m-hafnium dioxide, S$_\text{O}$-W$_\text{Hf}$ associate, charge +1, spin 1/2, on the O site with 4 Hf at a mean 2.20 Å, about C1 symmetry, nucleus: Hf with 7 O at 2.03 to 2.24 Å, 3.23 Å from the atom with the most spin by HSE (remark: hardly checked against measurements for such a metal; the isotropic part lacks core polarization) => ¹⁷⁷Hf principal hyperfine coupling constant (smallest in magnitude) 9.12 MHz, intermediate-magnitude principal value of the ¹⁷⁷Hf hyperfine tensor 9.56 MHz, largest-magnitude principal value of the ¹⁷⁷Hf hyperfine tensor 10.9 MHz